The (01-12) facet of rhombohedral Y2Rh3Ge (space group R-3m, no. 166) was studied in DFT-r2SCAN (remark: on (01−12), next to Rh), where its H2 dissociation barrier relative to the adsorbed molecule at the r2SCAN level equals 0.03 eV and its H2 dissociation TS energy (r2SCAN) equals -0.17 eV.